Computed values

crystal & case & theory & remark & solute segregation energy, referenced to a substitutional site in bulk Rh (negative values favour segregation) [eV] \\
\hline
In at the Σ11 (113)[1$\bar{1}$0] symmetric tilt grain boundary of fcc Rh & substitutional at the most compressed Rh site, one solute per 0.84 nm² & r²SCAN & this method missed its lab check & 0.04 \\